1. monoclinic Zn₂SeTe in Cm, I_Se (site 2 of 2), with 12.5% iodine: DFT-HSE06 calculated largest gap near EF 1.966 eV, calculated gap between the highest occupied and lowest unoccupied levels 0.000 eV [observed: undoped ZnSe0.5Te0.5 (alloy, F-43m): band gap = 2.12 eV]
2. GeSb2Te4 in R3m, Fe substituting for Ge, 1 in 4: DFT-HSE06 (remark: doubtful: it includes the strain energy of another functional's geometry) ΔE_sub 0.4 eV
3. tetragonal SrRh₂B₂N in I4/mmm, B_N⁰, supercell size: 30 atoms, reference: pure elements: DFT-HSE06 (remark: doubtful: it includes the strain energy of another functional's geometry) defect formation energy 3.1 eV
4. NbO-type MoN, C_N, 1-in-12 replacement: r2SCAN+rVV10 ΔE_sub 2.5 eV
5. cubic Pd₄Al(001) surface in P2₁3, 6.6 Å thin film: DFT-HSE06 electron work function 4.6 eV
6. hexagonal Hf₆Sn₂Ge in P6̄2m: TM average volume per atom 21 Å3/atom
7. tetragonal Zn₂SnSe₄ in I4̄, Pb_Sn, 1-in-5 replacement: r2SCAN+rVV10 ΔE_sub 0.8 eV
8. Pd3Al in I4/mcm, (101) surface, 6.7 Å film: HISS (remark: doubtful: it includes the strain energy of another functional's geometry) specific surface energy 1.4 J m-2
9. rhombohedral Mg₄PtSi₂ in R3̄m, Al_Pt, 1-in-4 replacement: DFT-r2SCAN density of states within about 0.4 eV of the Fermi energy 0.275 states/eV per atom
10. NbPdSi in Pnma, (110) surface, 6.5 Å film: r2SCAN+rVV10 (remark: doubtful: it includes the strain energy of another functional's geometry) specific surface energy 2.6 J m-2
11. tetragonal MgZnO₂(001) surface in I4₁/amd, 10.6 Å thin film: HSEsol EA 2.6 eV
12. Ti4AlSiC2 in P-6m2: DFT-PBEsol ΔHf -0.8 eV/atom
13. rhombohedral Ca₄Ag₂InGa(112̄0) surface in R3̄m, 13.0 Å thin film: TASK electron work function 2.7 eV
14. triclinic VCrRu₁₀ in P1: DFT-PBEsol density of states within about 0.4 eV of the Fermi energy 0.917 states/eV per atom, mixing energy relative to CrRu₅ and VRu₅ in the Cm structure -0.035 meV per atom
15. RhAl3 in P63/mmc, (0001) surface, 3.9 Å film: DFT-HSE06 calculated band gap 0.0 eV
16. monoclinic CsRb₄F₅(010) surface in C2/m, 4.0 Å thin film: DFT-r2SCAN ionization potential (IP) 5.8 eV